Simulation summary

- NbMnCoRu (No. 216), 99Ru Mössbauer spectrum: r²SCAN isomer shift against Ru metal (Ru) 0.04 mm/s, quadrupole coupling (Ru) 0.00 mm/s
- Sc<sub>6</sub>RuIn<sub>5</sub> (No. 65), 99Ru Mössbauer spectrum: r²SCAN isomer shift against Ru metal (Ru) -0.16 mm/s, quadrupole coupling (Ru) 0.29 mm/s, field gradient Vzz (Ru) 3.78 ×10²¹ V/m², field gradient's asymmetry (Ru) 0.49
- V<sub>2</sub>RuIr (No. 63), 99Ru Mössbauer spectrum: r²SCAN isomer shift against Ru metal (Ru) 0.00 mm/s, quadrupole coupling (Ru) -0.15 mm/s, field gradient Vzz (Ru) -1.96 ×10²¹ V/m², field gradient's asymmetry (Ru) 0.93
- Cr4RuPd (F-43m), 99Ru Mössbauer spectrum: r²SCAN isomer shift against Ru metal (Ru) -0.13 mm/s, quadrupole coupling (Ru) 0.00 mm/s